DFT results

substitutional fluorine impurity (F_O) in amorphous In-Ga-Zn-O of composition In:Ga:Zn = 1:4:1, on a host O site, original nearest neighbours Ga (1.82 Å), Ga (1.83 Å) and Zn (2.02 Å) by r²SCAN (remark: a learned potential made the glass; not checked against measurements; one site in one model; the ion has left its site, so it's more like an interstitial near a neutral vacancy) => transition level below conduction band (+1/-1) -0.35 eV